DFT results

Zn at the Σ7 (21-30)[0001] symmetric tilt grain boundary in hcp Ru, most stable site, one solute atom per 0.61 nm²; r2SCAN meta-GGA; d_min(Zn-Ru) at the Zn solute: 2.67 Å; QTAIM charge of the Zn solute: 0.39 e; Voronoi polyhedral volume of the Zn solute atom: 17.0 Å³